Simulation summary

## hafnium [No. 194], substitutional Mn solute on the Hf site at the (0001) deformation fault (I2)
r²SCAN results
magnetic moment of Mn (on the site nearest the fault plane): 3.97 μB
magnetic moment of Mn (far from the fault): 3.97 μB

## Ti₂CN [No. 141], substitutional Mn impurity at the Ti site, an ordered alloy
PBEsol on r2SCAN geometries results
magnetic moment of Mn: 1.74 μB

## rhodium [No. 225], pair of substitutional manganese atoms on the Rh sublattice, 108-site supercell, 4.65 Å apart, on lattice sites 4.66 Å apart, sharing 2 host neighbours, antiparallel moments
r²SCAN results
remark: this functional magnetizes the host in some of these cells, perhaps spuriously
magnetic moment of Mn: 3.72 μB